First-principles data

According to RPBE, Sb4SeS3I4 [Pm, No. 6] has a conduction-band effective mass of 0.42 m_e. At the DFT-LDA level, the (010) surface of Cd2HgSTe2 [Imm2] (4.5 Å film) shows a VBM depth below vacuum of 5.4 eV. According to PBE+D3(BJ), BiSbSeTe2 [P21/m, No. 11] has a unit-cell edge length a of 7.357 angstrom, a unit cell dimension b of 4.243 angstrom, a unit-cell parameter c of 10.15 angstrom and a β angle of the conventional unit cell of 103.9 degrees. At the PBE+SOC level, a (100) slab of ordered Sn0.5Si0.5 [I-4m2, No. 119] (16.1 Å thick film) (remark: doubtful: it includes the strain energy of another functional's geometry) shows a surface energy of 0.6 J/m².